Simulation summary

| formula | space group | method | reflectance at a wavelength of 450 nm [%] | reflectance at a wavelength of 550 nm [%] | reflectance at a wavelength of 633 nm [%] | reflectance at a wavelength of 650 nm [%] |
|---|---|---|---|---|---|---|
| SrIr₄Zn₈ | No. 139 | r2SCAN | 37 | 44 | 53 | 55 |
| HfTaTe₄ | No. 12 | r2SCAN+rVV10 | 29 | 30 | 37 | 38 |
| Mg₅Rh₂AgBi₂ | No. 127 | r2SCAN | 62 | 66 | 66 | 67 |
| NbRh₅Pt₆ | No. 71 | r2SCAN | 71 | 71 | 71 | 72 |
| PtAgAu₃ | No. 15 | r2SCAN | 53 | 56 | 59 | 60 |
| Ni₂AsP | No. 14 | r2SCAN | 52 | 54 | 56 | 57 |
| Pd6AuAs | C2/m | r2SCAN | 53 | 59 | 63 | 63 |
| La₂Rh₂Ga | No. 64 | r2SCAN | 52 | 51 | 53 | 53 |
| PrPtSn | No. 189 | r2SCAN | 47 | 49 | 54 | 53 |
| Zr4ZnC2 | Cmcm | r2SCAN | 39 | 41 | 41 | 42 |
| ScMg2Bi | P4/mmm | r2SCAN | 48 | 54 | 51 | 52 |
| Sc₂TiCu | No. 123 | r2SCAN | 46 | 54 | 56 | 56 |
| Sc2AuZn3 | Fmmm | r2SCAN | 46 | 48 | 58 | 60 |
| BaAg2Au | R3m | r2SCAN | 45 | 56 | 59 | 60 |
| Hf2TaCo | P4/mmm | r2SCAN | 49 | 56 | 62 | 62 |
| MgPdTe | No. 62 | r2SCAN | 38 | 36 | 37 | 38 |
| Sc2MgPt2 | Immm | r2SCAN | 41 | 45 | 52 | 54 |
| RhPdSn₆ | No. 12 | r2SCAN | 63 | 67 | 68 | 68 |
| Sc₂WRu₅B₂ | No. 127 | r2SCAN | 55 | 56 | 53 | 53 |
| RhIrPt | P4/nmm | r2SCAN | 75 | 79 | 79 | 80 |
| Ti₄IrGa | No. 12 | r2SCAN | 51 | 59 | 58 | 58 |
| TaVWMo | No. 216 | r2SCAN | 57 | 57 | 58 | 57 |
| MgHf4SnC2 | P-6m2 | r2SCAN | 42 | 47 | 58 | 59 |
| Ca₂CoRh₂Ir₂B₄ | No. 69 | r2SCAN | 45 | 51 | 53 | 53 |